{"compound": "pyridine adsorbed on amorphous HfO2 with 6.7 OH per nm²", "system": "coverage 0.84 per nm², intact", "method": "r²SCAN+rVV10", "remark": "not checked against measurements; one small patch, and a learned potential made the glass", "E_slab+ads − E_slab − E_ads,free [eV]": -1.37}
{"compound": "adsorbed NH2 on hydroxylated alpha-Al2O3(0001), 15.3 bridging OH/nm²", "system": "0.73 intact molecules per nm²", "method": "rev-vdW-DF2//r²SCAN+rVV10", "remark": "not checked against measurements", "E_slab+ads − E_slab − E_ads,free [eV]": -0.39}
{"compound": "Si2H6 on the Ru/Si-terminated CsCl-type RuSi(110) surface", "method": "optB88-vdW//rev-vdW-DF2", "remark": "the same calculation in rev-vdW-DF2 missed its lab check; an adsorbate has partly split", "chemisorption or physisorption energy (negative if bound) [eV]": -2.54, "formation energy ΔE_f with respect to gaseous SiH4 and H2 [eV]": -2.41}
{"compound": "CF2 adsorbed on OH/H2O-terminated GaN(0001), 3 OH and 1 H2O per 4 top Ga atoms", "system": "0.95 intact molecules per nm²", "method": "RPBE-D3//r²SCAN+rVV10", "remark": "not checked against measurements; the slab has an unscreened polarization field; the surface is metastable, as it has a lower form; at best metastable, as a reacted form is lower in r2SCAN+rVV10", "E_slab+ads − E_slab − E_ads,free [eV]": -0.26}
{"compound": "BHCl2 adsorbed on Co(0001)", "method": "rev-vdW-DF2", "remark": "this method missed its lab check", "chemisorption or physisorption energy (negative if bound) [eV]": -1.66, "reaction energy to form it from the gases HCl, BH3 and H2 [eV]": -3.45}
{"compound": "HBr on the 2×1 reconstructed Si(100) surface terminated by one H per dimer atom", "system": "0.85 intact molecules per nm²", "method": "rev-vdW-DF2//r²SCAN+rVV10", "remark": "not checked against measurements", "E_slab+ads − E_slab − E_ads,free [eV]": -0.17}
{"compound": "HCl adsorbed on Ir(111), with a quarter layer of O in fcc hollows (2×2)", "system": "coverage 0.98 per nm², intact", "method": "rev-vdW-DF2", "remark": "not checked against measurements; at best metastable, as a reacted form is lower in r2SCAN+rVV10", "E_slab+ads − E_slab − E_ads,free [eV]": -0.50}
{"compound": "O adatom on the bare β-Si3N4(0001) surface", "system": "adsorbate loading of 0.67 per nm²", "method": "RPBE-D3//r²SCAN+rVV10", "remark": "not checked against measurements; the surface is metastable, as it has a lower form; a bond of the surface opens", "E_slab+ads − E_slab − E_ads,free [eV]": -4.16, "E(adsorbate/surface) − E(surface) − ½E(O2) [eV]": -1.26}
{"compound": "EtOH adsorbed on TiN(111), with a full layer of O in the places of the next N", "system": "coverage 1.08 per nm², intact", "method": "r²SCAN+rVV10", "remark": "not checked against measurements; an idealized termination", "E_slab+ads − E_slab − E_ads,free [eV]": -0.54}
{"compound": "atomic Cl adsorbed on Si-terminated CoSi2(111)", "method": "RPBE//rev-vdW-DF2", "remark": "the same calculation in rev-vdW-DF2 missed its lab check", "chemisorption or physisorption energy (negative if bound) [eV]": -2.75, "formation energy ΔE_f with respect to gaseous HCl and H2 [eV]": -0.55}
{"compound": "SF6 adsorbed on monolayer MoS2 (freestanding)", "system": "0.72 intact molecules per nm²", "method": "r²SCAN+rVV10", "remark": "not checked against measurements", "E_slab+ads − E_slab − E_ads,free [eV]": -0.22}
{"compound": "W(CO)6 on 2×1-reconstructed Si0.5Ge0.5(100) with both atoms of each dimer capped by one Cl", "system": "0.82 intact molecules per nm²", "method": "ωB97M-V//r²SCAN+rVV10", "remark": "not checked against measurements; one random arrangement of the alloy", "E_slab+ads − E_slab − E_ads,free [eV]": -0.58}
{"compound": "SiMe3Cl adsorbed on dried amorphous SiO2, with strained, exposed Si and 1.4 free OH per nm²", "system": "0.69 intact molecules per nm²", "method": "RPA+rSE@PBEsol//r²SCAN+rVV10", "remark": "not checked against measurements; one small patch, and a learned potential made the glass; the surface is metastable, as it has a lower form", "E_slab+ads − E_slab − E_ads,free [eV]": -0.64}
{"compound": "MoO2Cl2 on Ge(100)-(2×1) bearing an OH–H pair on every dimer in the same-side (non-alternating) arrangement along the row", "system": "0.78 intact molecules per nm²", "method": "r²SCAN+rVV10", "remark": "not checked against measurements", "E_slab+ads − E_slab − E_ads,free [eV]": -1.18}
{"compound": "CH2CO/Mo(111)", "method": "optB88-vdW//rev-vdW-DF2", "remark": "the same calculation in rev-vdW-DF2 missed its lab check", "chemisorption or physisorption energy (negative if bound) [eV]": -2.69, "reaction energy to form it from the gases CH4, H2O and H2 [eV]": 1.09}
{"compound": "CO adsorbed on Ru(0001) precovered with 1 ML H in fcc hollows", "system": "0.99 intact molecules per nm²", "method": "vdW-DF2", "remark": "not checked against measurements", "E_slab+ads − E_slab − E_ads,free [eV]": -0.47}
{"compound": "AlMe2Cl adsorbed on bare monoclinic ZrO2(-111)", "system": "0.75 intact molecules per nm²", "method": "RPA+rSE@PBEsol//r²SCAN+rVV10", "remark": "not checked against measurements; counts from the monomer, though the vapour can be largely dimers", "E_slab+ads − E_slab − E_ads,free [eV]": -2.73}
{"compound": "Ti(OiPr)4 adsorbed on bare anatase TiO2(101)", "system": "0.52 intact molecules per nm²", "method": "rev-vdW-DF2//r²SCAN+rVV10", "remark": "not checked against measurements; at best metastable, as a reacted form is lower in r2SCAN+rVV10", "E_slab+ads − E_slab − E_ads,free [eV]": -2.12}
{"compound": "Si2H6 on an otherwise clean Cu(111) surface", "system": "1.14 intact molecules per nm²", "method": "RPBE", "remark": "the same calculation in r2SCAN+rVV10 missed its lab check; partly dissociated, with a bond stretched by over 18%; at best metastable, as a reacted form is lower in r2SCAN+rVV10", "E_slab+ads − E_slab − E_ads,free [eV]": -0.11}
{"compound": "WOCl2 adsorbed on the Si-terminated (112) surface of tetragonal WSi2", "method": "rev-vdW-DF2", "remark": "this method missed its lab check; some starts fell apart, so it may be short-lived", "chemisorption or physisorption energy (negative if bound) [eV]": -4.10, "formation energy ΔE_f with respect to solid tungsten and gaseous HCl, H2O and H2 [eV]": -2.57}
{"compound": "MeSH adsorbed on bare NiSi(010), in the setting Pnma, whose b is the shortest axis", "system": "0.89 intact molecules per nm²", "method": "rev-vdW-DF2", "remark": "not checked against measurements; may include a relaxation of the slab itself; the thin slab distorts; the surface is metastable, as it has a lower form; at best metastable, as a reacted form is lower in r2SCAN+rVV10", "E_slab+ads − E_slab − E_ads,free [eV]": -0.95}
{"compound": "H2O/fluorinated β-Ga2O3(010) (F_t 2.9 nm⁻², F_br 8.7 nm⁻²)", "system": "0.73 intact molecules per nm²", "method": "rev-vdW-DF2//r²SCAN+rVV10", "remark": "not checked against measurements; the surface is metastable, as it has a lower form", "E_slab+ads − E_slab − E_ads,free [eV]": -1.48}
{"compound": "NH2 on F-terminated wurtzite ZnO(10-10), 11.9 F per nm²", "system": "0.75 intact molecules per nm²", "method": "RPBE-D3//r²SCAN+rVV10", "remark": "not checked against measurements; the gap nearly closes, so it's sensitive to the cell and method; the surface is metastable, as it has a lower form; a bond of the surface opens", "E_slab+ads − E_slab − E_ads,free [eV]": -1.01}
{"compound": "CH3NH2 adspecies on the Si termination of NiSi2(111)", "method": "rev-vdW-DF2", "remark": "this method missed its lab check", "chemisorption or physisorption energy (negative if bound) [eV]": -1.08, "reaction energy to form it from the gases CH4, NH3 and H2 [eV]": -0.04}